First-principles data

- amorphous InGaZnO4 of low density (5.24 g/cm³), O atom (bonded to 2 In, 1 Ga and 1 Zn; 3.58 Å from the defect) at an O vacancy holding two H (charge 0; as two H on metals; the missing O was bonded to 2 Ga and 2 Zn; nearest metals Ga at 1.8 Å, Zn at 2.1 Å, Ga at 2.7 Å, Zn at 2.7 Å and Zn at 3.6 Å): HSE06 on r2SCAN geometries (remark: such values missed their lab check; a learned potential made the glass; includes a lasting rearrangement of the glass) quadrupole coupling C_Q of ¹⁷O 2.94 MHz
- amorphous In-Ga-Zn oxide (In:Ga:Zn = 1:1:2), O atom (bonded to 2 In and 2 Zn; 3.18 Å from the defect) at interstitial H (charge -1; as a hydroxyl; nearest metals Zn at 2.4 Å, Ga at 2.6 Å, Ga at 2.7 Å, Zn at 3.0 Å and Ga at 3.0 Å): HSE06 on r2SCAN geometries (remark: such values missed their lab check; a learned potential made the glass; metals trap two of the electrons, and in HSE06 such forms are almost never as stable as charge +1; the sign means little, as η is near 1) quadrupole coupling C_Q of ¹⁷O 2.00 MHz
- a-InGaO (In:Ga = 1:1), O atom (bonded to 1 In and 2 Ga; 2.47 Å from the defect) at an O vacancy (charge +2; the missing O was bonded to 1 In and 2 Ga; nearest metals Ga at 1.7 Å, Ga at 1.8 Å, In at 2.1 Å, Ga at 3.0 Å and Ga at 3.2 Å): DFT-r2SCAN (remark: such values missed their lab check; a learned potential made the glass) quadrupole coupling C_Q of ¹⁷O 5.09 MHz, field-gradient asymmetry η 0.41
- amorphous In-Ga-Zn oxide (In:Ga:Zn = 2:3:1), O atom (bonded to 1 In and 2 Ga; 2.56 Å from the defect) at interstitial H (charge +1; as a hydroxyl; nearest metals Ga at 2.4 Å, In at 2.6 Å, In at 2.9 Å, Zn at 3.0 Å and Ga at 3.1 Å): LAK on r2SCAN geometries (remark: such values missed their lab check; a learned potential made the glass; includes a lasting rearrangement of the glass) quadrupole coupling C_Q of ¹⁷O 4.89 MHz